Q: What does DFT-r2SCAN give for RuO2 (P4_2/mnm) (rutile structure, shear on the (110) plane in the [001] direction, remaining stresses relaxed to zero) (remark: run without spin, though a magnetic state lies lower at the highest stress)?
A: The stiffness of the softest long-wavelength acoustic mode at a shear strain of 17.5% is 33.7 GPa and the stiffness of the softest long-wavelength acoustic mode at a shear strain of 24.5% is 35.5 GPa.